Simulation summary

BaPbTi2O6 (Pmm2, orthorhombic)
functional: PBEsol
remark: doubtful: it relaxed to a cell whose proportions differ from the given one's by over 8%
volume: 13 Å³ per atom

RbAsF6 (R-3), (11-20) surface, 7.6 Å film
functional: LAK
electron affinity: 3.3 eV

HfZrN (Pmn21, orthorhombic)
functional: PBE
density of states within about 0.4 eV of the Fermi level: 0.468 states/eV per atom

RhCo (R-3m, rhombohedral), (10-10) facet, 3.8 Å film
functional: PET-OMat-S (machine-learned potential)
surface energy: 2.3 J/m²

Y2Sc3N5 (R-3m, rhombohedral), neutral Y_i, 30-atom cell, from the pure elements
functional: revPBE
remark: doubtful: it includes the strain energy of another functional's geometry
defect formation energy: 9.4 eV

RuCoSi2 (P4/mmm, tetragonal), (110) facet, 4.1 Å film
functional: MACE-MPA-0 (machine-learned potential)
surface energy: 1.4 J/m²

TiNbAlC (P-6m2, hexagonal), neutral v_Ti, 32-atom cell
functional: r2SCAN
density of states within about 0.4 eV of the Fermi level: 0.335 states/eV per atom

PdPtSTe (R3m), sheet, 4 layers
functional: r2SCAN
remark: doubtful
work function: 5.7 eV

TaNb3As4P4 (Cm, monoclinic)
functional: PET-MAD-S 1.6 (machine-learned potential)
volume: 17 Å³ per atom

Sn3SiGe4 (P-43m, cubic), B_Sn, 1 in 12
functional: r2SCAN
remark: doubtful
density of states within about 0.4 eV of the Fermi level: 0.117 states/eV per atom

Cd5S4Te (R3m, rhombohedral), (11-20) facet, 8.4 Å film
functional: LDA
ionization potential: 5.8 eV

C15 ZrMo2 (Fd-3m, cubic), neutral v_Zr, 24-atom cell, Mo-rich
functional: LDA
remark: doubtful: it includes the strain energy of another functional's geometry
defect formation energy: 5.7 eV

Zr3Cu3PdSi2 (P-62m, hexagonal)
functional: SevenNet-l3i5 (machine-learned potential)
elastic constant C44: 76.93 GPa
highest zone-centre vibration of the computed cell: 299.6 cm⁻¹
energy of mixing from Zr3Cu4Si2 and Zr3Pd4Si2 in the P31m structure: -3.382 meV/atom

GaAlBi2 (P3m1, trigonal)
functional: optB88-vdW
elastic constant C44: 16.69 GPa

InGaAl2O6 (R3)
functional: RPBE
energy of formation: -2.1 eV per atom

L21 AuAgZn2
functional: BLYP
density of states within about 0.4 eV of the Fermi level: 0.248 states/eV per atom